{"formula": "MoZn4Zr5", "sg": "P4/mmm", "xc": "DFT-r2SCAN", "computed VBM–CBM gap [eV]": 0.0}
{"formula": "Pd4SnTe5", "sg": "C2/m", "xc": "r2SCAN+rVV10", "E_f [eV per atom]": -0.3}
{"formula": "CuNi4Sb", "sg": "C2/m", "xc": "DFT-r2SCAN", "nearest-neighbour spacing d(Ni–Ni) [angstrom]": 2.49, "distance between the nearest nickel and copper atoms [angstrom]": 2.52, "distance between the nearest nickel and antimony atoms [angstrom]": 2.56}
{"formula": "CuNbRu2", "sg": "P4/mmm", "xc": "DFT-r2SCAN", "distance between the nearest niobium and ruthenium atoms [angstrom]": 2.67, "distance between the nearest ruthenium and copper atoms [angstrom]": 2.67}
{"formula": "Cl9K3Mg2Sn", "sg": "P-3m1", "xc": "r2SCAN+rVV10", "hull distance [meV/atom]": 65, "cohesive energy of the solid [eV per atom]": 3.46, "mass density [g cm⁻³]": 2.47, "formation enthalpy with spin-orbit coupling [eV per atom]": -2.018}
{"formula": "U2OsC2", "sg": "I4/mmm", "xc": "DFT-r2SCAN", "magnetization M [μB/atom]": 0.0}
{"formula": "Cu2NiPS4", "sg": "I-4", "xc": "DFT-r2SCAN", "Weiss temperature [K]": -33}
{"formula": "Ba3Sn2O7", "sg": "I4/mmm", "xc": "DFT-r2SCAN", "V_zz(Sn) [×10²¹ V/m²]": -5.18, "quadrupole asymmetry parameter for tin": 0.00}
{"formula": "Ca2LaLiSe4", "sg": "P2/m", "xc": "r2SCAN+rVV10", "ΔE(VB1–VB2) [eV]": 0.01}
{"formula": "Au2InPt", "sg": "I-4m2", "xc": "DFT-r2SCAN", "Au 5d projected DOS at the Fermi level (states/eV per Au atom)": 0.094, "Pt 5d projected DOS at the Fermi level (states/eV per Pt atom)": 0.26, "In 5s projected DOS at the Fermi level (states/eV per In atom)": 0.12, "In 5p projected DOS at the Fermi level (states/eV per In atom)": 0.35}
{"formula": "GaLaO8V2", "sg": "P-3m1", "xc": "DFT-r2SCAN", "mean Bader charge on lanthanum atoms [e]": 2.27, "mean Bader charge on gallium atoms [e]": 2.10, "mean Bader charge on vanadium atoms [e]": 2.27, "mean Bader charge on oxygen atoms [e]": -1.11}
{"formula": "Al2GaNiRh2Ti3", "sg": "Amm2", "xc": "DFT-r2SCAN", "occupation n_4s per Ga atom": 1.2, "occupied Ga 4s band centre relative to E_F [eV]": -7.06, "occupation n_4p per Ga atom": 2.5, "occupied Ga 4p band centre relative to E_F [eV]": -3.20, "occupation n_3p per Al atom": 2.4, "occupied Al 3p band centre relative to E_F [eV]": -3.17}
{"formula": "BaAgInTe3", "sg": "P21/m", "xc": "r2SCAN+rVV10", "V_zz(In) [×10²¹ V/m²]": -7.53, "quadrupole asymmetry parameter for indium": 0.22, "absolute value of the nuclear quadrupole coupling constant of indium [MHz]": 141, "highest-frequency In NQR line [MHz]": 23.3}
{"formula": "C3H10BF4N", "sg": "P2_1/m", "xc": "r2SCAN+rVV10", "occupation n_2p per N atom": 3.8, "DOS-weighted average of E − E_VBM over occupied N 2p states [eV]": -5.55, "occupation n_2p per F atom": 5.6, "DOS-weighted average of E − E_VBM over occupied F 2p states [eV]": -1.75}
{"formula": "BrORb3", "sg": "Pm-3m", "xc": "r2SCAN+rVV10", "mean Bader charge on rubidium atoms [e]": 0.79, "mean Bader charge on oxygen atoms [e]": -1.52, "mean Bader charge on bromine atoms [e]": -0.85}
{"formula": "LaO6PaSr2", "sg": "P2_1/c", "xc": "r2SCAN shifted to the HSE06 gap", "refractive index n for 589 nm light polarised almost normal to the a–b plane": 1.91, "index of refraction along b at a wavelength of 589 nm": 1.93, "index of refraction at 589 nm along a principal axis tilted 5° from a": 1.94}
{"formula": "N6Sr5Ti2", "sg": "C2/c", "xc": "DFT-r2SCAN", "electron DOS effective mass [m_0]": 0.65, "N_c at 300 K [cm⁻³]": 1.3e+19, "energy offset of the second conduction band from the first [eV]": 0.23, "effective mass (holes) [m_0]": 2.7, "density of states effective mass of holes [m_0]": 5.4, "effective density of states in the valence band at 300 K [cm⁻³]": 3.1e+20}
{"formula": "C14H8O2", "sg": "P21/c", "xc": "DFT-HSE06", "computed VBM–CBM gap [eV]": 2.7}
{"formula": "AsI2Th2", "sg": "P-3m1", "xc": "r2SCAN+rVV10", "avg. Bader vol. (Th) [Å³]": 25.0, "avg. Bader vol. (As) [Å³]": 29.3, "avg. Bader vol. (I) [Å³]": 45.1}
{"formula": "CeS5Sr2Zn", "sg": "Cmc2_1", "xc": "DFT-r2SCAN", "avg. Bader vol. (Sr) [Å³]": 19.0, "avg. Bader vol. (Ce) [Å³]": 18.1, "avg. Bader vol. (Zn) [Å³]": 13.0, "avg. Bader vol. (S) [Å³]": 29.8}
{"formula": "Ga4Rh3Ru", "sg": "P4/mmm", "xc": "DFT-r2SCAN", "bulk modulus [GPa]": 216}
{"formula": "Pt9Sn2Zn", "sg": "P4/mmm", "xc": "DFT-r2SCAN", "mean Bader charge on platinum atoms [e]": -0.36, "mean Bader charge on zinc atoms [e]": 0.79, "mean Bader charge on tin atoms [e]": 1.24}
{"formula": "BiIn2Pd2", "sg": "P4/mbm", "xc": "DFT-r2SCAN", "width of the hyperbolic region [eV]": 0.00, "absorptive part ε_2 of the interband dielectric function averaged from 800 to 2500 nm": 51}
{"formula": "Rb2SnS3", "sg": "C2/m", "xc": "r2SCAN+rVV10", "DOS-weighted average of E − E_VBM over occupied S 3p states [eV]": -1.14}
{"formula": "La2P7Pd12", "sg": "P-3", "xc": "DFT-r2SCAN", "La 5d projected DOS at the Fermi level (states/eV per La atom)": 0.52, "La 4f projected DOS at the Fermi level (states/eV per La atom)": 0.080, "Pd 4d projected DOS at the Fermi level (states/eV per Pd atom)": 0.36, "P 3p projected DOS at the Fermi level (states/eV per P atom)": 0.47}
{"formula": "KCe(CO3)2", "sg": "C2/c", "xc": "r2SCAN+U shifted to the HSE06 gap", "n (λ = 589 nm, E at 26° to c)": 1.54, "index of refraction at 589 nm along a principal axis tilted 48° from a": 1.66, "index of refraction along b at a wavelength of 589 nm": 1.66}
{"formula": "Br8CeSn2Tl", "sg": "P2/m", "xc": "r2SCAN+U", "saturation magnetization [T]": 0.026}
{"formula": "CRhV3", "sg": "C2/m", "xc": "DFT-r2SCAN", "V_zz(Rh) [×10²¹ V/m²]": -3.42, "quadrupole asymmetry parameter for rhodium": 0.41, "V_zz(C) [×10²¹ V/m²]": 0.43, "quadrupole asymmetry parameter for carbon": 0.80}
{"formula": "Ag3Ga3Sr", "sg": "P2_1/m", "xc": "DFT-r2SCAN", "electronic DOS at the Fermi energy [per eV per atom]": 0.37}
{"formula": "Co3ErP2", "sg": "Pmmn", "xc": "DFT-r2SCAN", "Er 5d projected DOS at the Fermi level (states/eV per Er atom)": 0.46, "Co 3d projected DOS at the Fermi level (states/eV per Co atom)": 0.53, "P 3p projected DOS at the Fermi level (states/eV per P atom)": 0.17}
{"formula": "As2NbSi2Ti", "sg": "P4mm", "xc": "DFT-r2SCAN", "shear modulus G [GPa]": 102, "Young's modulus of elasticity [GPa]": 250, "Poisson ratio": 0.22, "mass density [g cm⁻³]": 6.02, "incompressibility K [GPa]": 148, "universal anisotropy index A^U": 0.22}
{"formula": "GdIn6La", "sg": "P4/mmm", "xc": "DFT-r2SCAN", "mean atomic volume [Å³ per atom]": 26}